Calculated properties

rev-vdW-DF2 predicts that splitting of CHCCCH$_{2}$CHC* into co-products CCHCH$_{2}$CC* and CH* on the (111) face of iridium (remark: not checked against measurements) has an energy of reaction with all species adsorbed separately of -0.14 eV.

r2SCAN-D4//ωB97M-V gives the gas-phase reaction TiH4 + H2S → TiH3(SH) + H2 (remark: not checked against measurements; the reactants first form a complex; a lower saddle may have been missed; the barrier from the reactants' complex may be much higher) a single-step enthalpy of the transition state relative to separated reactants at 298 K of -50.1 kJ mol⁻¹.

r2SCAN+rVV10 with HSE06 band edges predicts that a nickel atom occupying an indium lattice site in zinc-blende InAs (space group #216) (remark: spin-orbit coupling matters here, and is left out; less sure for a partly filled d or f shell; a charge may not be stable; this method missed its lab check) has a (0/-) thermodynamic transition level above the valence band edge of 0.38 eV and a (0/-) thermodynamic transition level below the conduction band edge of 0.05 eV.

rev-vdW-DF2 predicts that an ordered monolayer of the phosphonic acid C6H7O3P (R-PO(OH)2 → RPO3H* + H*, R = phenyl, H* on a surface anion) on bare (-111)-oriented monoclinic HfO$_{2}$ surface (grafting density 4.58 molecules/nm², 2 per simulation cell) (remark: this kind of calculation missed its lab check; such changes were mostly too negative; a proton has passed between the heads, so the equation gives their average form) has a surface-dipole contribution to the work function change on coating (vacuum-level step, no band bending) of -1.59 eV.

rev-vdW-DF2 predicts that the dissociation step *CH$_{3}$C(C)O → *CH$_{3}$CO + *C on the (111) facet of Rh (remark: not checked against measurements) has an energy of reaction with all species adsorbed separately of -0.11 eV.

r2SCAN+rVV10 predicts that the short-circuited Pt/BaTiO$_{3}$/Pt heterostructure (tetragonal P4mm film, all layers (001)-oriented) (9 cation planes thick, ending in BaO, fcc Pt strained to fit the film, abrupt single-domain model) (remark: this method missed its lab check; the film is so thin that its interfaces distort its middle; includes any change in the interface's bonding) has a change in the interfacial barrier E$_{C}$ − E$_{F}$ on ferroelectric switching (P away from minus toward the electrode) of -0.26 eV, a switching-induced shift of the electron injection barrier, extrapolated to a thick film (P away from minus toward the electrode) of -0.21 eV and an effective electrode screening length (λ$_{eff}$) of -0.027 Å.

DFT (PBEsol) predicts that rhombohedral Sn$_{4}$AuNi$_{2}$ (space group #166) (after r2SCAN structural relaxation) has a ballistic-limit conductance per cross-sectional area, current crossing the (0001) plane of 0.457 ×10¹⁵ S/m², a ballistic-limit conductance per cross-sectional area, current crossing the (10-10) plane of 0.692 ×10¹⁵ S/m², a ballistic-limit conductance per cross-sectional area, current crossing the (11-20) plane of 0.671 ×10¹⁵ S/m² and a ballistic-limit conductance per cross-sectional area, current crossing the (10-11) plane of 0.691 ×10¹⁵ S/m².

optB88-vdW//r2SCAN+rVV10 predicts that the reaction Mo(NtBu)2(NMe2)2 → C12H29MoN4* + H* (by C-H scission; Mo(NtBu)2(NMe2)2 = bis(tert-butylimido)bis(dimethylamido)molybdenum) on Ru(0001) (clean surface) (cell footprint 1.57 nm²) (remark: not checked against measurements) has a ΔE$_{r}$ for forming the adsorbed products from the non-interacting reactants, with the surface annealed of -3.76 eV.

TASK gives interstitial hydrogen near the interface between amorphous HfO$_{2}$ and the underlying amorphous SiO$_{2}$ (on the a-SiO$_{2}$ side, 0.5 Å from interface 2, bonds: 1 O at charge +1, 1 Si at charge -1) (remark: one site in one model; the H stays a proton, with its electrons on the stack's own atoms; the same calculation in HSE06 missed its lab check) an effective correlation energy U_eff at charge state 0 of -3.40 eV.

r2SCAN-D4/SMD//B3LYP-D4 gives the aqueous cleavage of the Si-O bond of Si(OH)3-OSi(OH)3 (a cluster model of SiO2) by H2SO4 (3 further explicit waters, etchant at 1 mol/L, its parts already together, an alternative to the lowest path found, associative path) (remark: this method missed its lab check) an overall free-energy barrier ΔG‡ (25 °C, largest climb from the reactants or any earlier minimum) of 70.1 kJ mol⁻¹.

r2SCAN+rVV10//rev-vdW-DF2 predicts that adsorbed SiF$_{2}$CH$_{3}$ on Si-terminated tetragonal WSi$_{2}$(112) (remark: the same calculation in rev-vdW-DF2 missed its lab check) has a formation energy relative to CH$_{4}$(g), SiH$_{4}$(g), HF(g) and H$_{2}$(g) of -3.45 eV.

optB88-vdW//rev-vdW-DF2 predicts that the reaction cyclo[CH(SiI)CHCHCHCH]* → cyclo[CH(Si)CHCHCHCH]* + I* on Si-terminated IrSi(011) (axes b < a < c) (remark: the same calculation in rev-vdW-DF2 missed its lab check) has a transition-state energy relative to the adsorbed reactant of 0.38 eV.

PBEsol on r2SCAN+rVV10 geometries predicts that perovskite-structured KTaO$_{3}$ ((001) epilayer, +3% equibiaxial strain, Amm2, pseudocubic axes chosen so that a ≤ b) (remark: not checked against measurements) has an average Born effective charge of K along the a axis of 1.18 e, a site-averaged b-axis Born effective charge of potassium of 1.18 e, an average Born effective charge of K along the c axis of 1.16 e, an average Born effective charge of Ta along the a axis of 7.13 e, a site-averaged b-axis Born effective charge of tantalum of 7.13 e and an average Born effective charge of Ta along the c axis of 8.29 e.

optB88-vdW//PBE0-D3(BJ) predicts that the gas-phase reaction Sc(Me-amd)Cp2 → Sc(CH3NC(CH3)NCH2)Cp2 + H (Me-amd: N,N'-dimethylacetamidinate) (remark: not checked against measurements) has a molar reaction enthalpy at 298 K of 340.4 kJ mol⁻¹.

RPBE on rescaled rev-vdW-DF2 geometries predicts that substitutional S on one Si site 1.9 Å below the Si-terminated TaSi$_{2}$(10-12) surface (remark: the same calculation in rev-vdW-DF2 missed its lab check on pure metals) has an E$_{sub}$ (S from H$_{2}$S(g) − H$_{2}$(g), Si to Si(s)) of 0.82 eV and an energy change on moving the impurity to this site from an equivalent site 4.2 Å below the surface of -0.42 eV.

HISS predicts that V_O near the interface of orthorhombic Hf$_{0.5}$Zr$_{0.5}$O$_{2}$ with its (100) face on amorphous SiO$_{2}$ (at a depth of 2.1 Å in amorphous SiO$_{2}$ from interface 2, 2-fold coordinated by Si) (remark: one site in one model; a metastable level in HSE06; not converged with the cell's size; the same calculation in HSE06 missed its lab check) has an ε(+2/+1) above the valence band of orthorhombic-phase Hf$_{0.5}$Zr$_{0.5}$O$_{2}$ of 2.94 eV.